Calculations on K2SrCdBiSb (No. 24) with DFT (PBEsol) yield a ΔE_f of -0.56 eV/atom.

With DFT (r2SCAN), we obtain for Ba4AuZn (No. 123) an electronic density of states near the Fermi level (within about 0.2 eV) of 1.068 states/eV per atom.

With DFT (r2SCAN), we obtain for Sc2GeS (No. 194) (remark: without LO-TO splitting) a highest Γ-point phonon frequency of 313 cm-1.

With BEEF-vdW, we obtain for Au2Br3Cl (Pm) (at 4 GPa) a volume per atom of 24.8 Å^3/atom.

Calculations on B2NP (P-4m2) with DFT (PBEsol) yield a shear modulus (VRH average) of 215.0 GPa, a Young's modulus E in the Hill approximation of 492.7 GPa, a second-order elastic constant C11 of 516.2 GPa, a second-order elastic constant C12 of 39.71 GPa and a second-order elastic constant C13 of 118.7 GPa.

Calculations on TiTaV2Ge2 (P4mm) with DFT (r2SCAN) yield a volume per atom of 15.0 Å^3/atom.

With MACE-MPA-0 (machine-learned potential), we obtain for LiAg5In2Al4Se12 (I-4) a ΔE_f of -0.65 eV/atom.

With DFT (r2SCAN), we obtain for rock-salt PbTe (Fm-3m) (remark: doubtful) an average ε_∞ of 22.75 and a direction-averaged n(0) of 4.769. As measured, it has an electronic permittivity of 32.8 (low temperature) and a refractive index of 5.65 (rock-salt, near infrared).

Calculations on CsCd4P2As (No. 123) with SevenNet-0+D3(BJ) (machine-learned potential) yield a shear modulus (VRH average) of 10.21 GPa, a Young's modulus E in the Hill approximation of 27.45 GPa, a second-order elastic constant C11 of 59.96 GPa, a second-order elastic constant C12 of 23.48 GPa, a second-order elastic constant C13 of 19.20 GPa and a second-order elastic constant C33 of 33.91 GPa.

With hybrid DFT (HSE06), we obtain for TiTe2 (P63/mmc) (remark: doubtful: it includes the strain energy of another functional's geometry) a ΔE_f of -0.75 eV/atom. In experiments on TiTe2 (P-3m1), the formation enthalpy is -0.736 eV/atom.

Calculations on AgIn3Sb2Te2 (No. 115) with optB86b-vdW yield a volume per atom of 34.8 Å^3/atom.

With DFT (PBEsol), we obtain for BeHg2Zn2Se5 (No. 119) a frequency of the lowest Γ-point optical mode (negative values denote imaginary frequencies) of 25.00 cm-1, a mean κ_lat (T = 300 K) of 2.160 W/(m K), a lattice thermal conductivity perpendicular to the c axis at room temperature of 2.610 W/(m K) and a κ_l,avg (300 K, no isotope scattering) of 2.189 W/(m K).

With DFT (r2SCAN), we obtain for platinum(II) sulfide (No. 84) (uniaxial strain ∥ [110]: -4.5%, transverse dimensions constant) a mean distance to the closest neighbouring atom of 2.293 Å, a minimum first-shell coordination distance d_min of S of 2.281 Å and a maximum first-shell bond length around sulfur of 2.334 Å.

Calculations on YSc2AlInN5 (No. 8) with DFT-LDA (remark: doubtful: it includes the strain energy of another functional's geometry) yield an energy relative to the composition-weighted average of YSc2In2N5 and YSc2Al2N5 in their Cm forms of 16.86 meV per atom.

Calculations on MgZrZn2 (No. 225) with vdW-DF-cx yield a computed band gap of 0.00 eV.

Calculations on Mg2Zn2S3Te (No. 38) (4 GPa) with hybrid DFT (HSE06) yield a frequency of the lowest Γ-point optical mode (negative values denote imaginary frequencies) of 46.45 cm-1.

Calculations on In3GaAlP5 (R3m) with PET-MAD-S 1.6 (machine-learned potential) yield a second-order elastic constant C44 of 32.15 GPa, a ν_H of 0.279, a calculated Vickers hardness (empirical relation) of 5.446 GPa, a polycrystalline longitudinal sound velocity of 5.291 km/s, a transverse wave speed c_T in a polycrystalline solid of 2.929 km/s and a θ_D^el of 338.9 K.

Calculations on Mg4CdS5 (No. 119) with DFT (r2SCAN) yield an effective mass of electrons of 0.29 m0.

Calculations on Ba4CuAu3 (P-6m2) with r2SCAN+SOC yield a volume per atom of 40.0 Å^3/atom.

With hybrid DFT (HSE06), we obtain for MgLaPd2Al (No. 119) a volume per atom of 20.7 Å^3/atom.

With SevenNet-0 (machine-learned potential), we obtain for AlB2-type yttrium disilicide (shear strain of +3.6% between the [0001] and [1-100] directions) (remark: without LO-TO splitting) a highest Γ-point phonon frequency of 318 cm-1.

Calculations on BSH (No. 11) (at the lattice parameters of BSF) with rev-vdW-DF2 yield a computed band gap of 3.26 eV.

With rev-vdW-DF2, we obtain for ScGeSe3 (No. 36) (-0.5% biaxial strain parallel to (010)) an electronic density of states near the Fermi level (within about 0.2 eV) of 0.275 states/eV per atom.

Calculations on K2MgZnAs2 (No. 115) with DFT (PBEsol) (remark: doubtful) yield a directionally averaged hole effective mass (harmonic mean) of 0.482 m0.

With PET-OMat-S (machine-learned potential), we obtain for MgCu2HfTe4 (No. 121) (remark: without LO-TO splitting) a highest Γ-point phonon frequency of 236 cm-1.

Calculations on Zn4O3S (No. 121) (4 GPa) with DFT (PBEsol) (remark: doubtful) yield a static k value of 10.3.

With HSEsol, we obtain for BaCa4Cd (No. 123) a second-order elastic constant C33 of 23.81 GPa, a second-order elastic constant C44 of 13.57 GPa, a ν_H of 0.272, a polycrystalline longitudinal sound velocity of 3.339 km/s, a transverse wave speed c_T in a polycrystalline solid of 1.868 km/s and a θ_D^el of 180.5 K.

With HSEsol, we obtain for α-gallium oxide (No. 167) (remark: doubtful: it includes the strain energy of another functional's geometry) a relative energy vs. the C2/m polymorph of 16.24 meV per atom.

Calculations on AgIn2AsS2 (I-4m2) with DFT (r2SCAN) yield a volume per atom of 25.9 Å^3/atom.

With DFT (r2SCAN), we obtain for Cs2PoBrCl5 (No. 107) (+3% biaxial strain parallel to (100)) an E_strained − E_unstrained of 3.950 meV per atom and a mean in-plane stress σ_∥ (positive = tensile) of 0.576 GPa.

With DFT (r2SCAN), we obtain for ZrPb (Cmcm) (remark: without LO-TO splitting) a highest Γ-point phonon frequency of 183 cm-1.

With PET-OMAD-S (machine-learned potential), we obtain for CuAg (Fd-3m) a polycrystalline longitudinal sound velocity of 4.311 km/s, a transverse wave speed c_T in a polycrystalline solid of 2.011 km/s and a θ_D^el of 278.4 K.